Simulation summary

compound & space group & theory & C13 [GPa] & C33 [GPa] & C44 [GPa] & Poisson's ratio νH in the Hill approximation & speed of sound (longitudinal, polycrystalline) [km s⁻¹] & vt (polycrystal) [km s⁻¹] \\
\hline
TiAl2Si & I4/mmm & HSE & 47.38 & 254.7 & 88.63 & 0.199 & 8.368 & 5.133 \\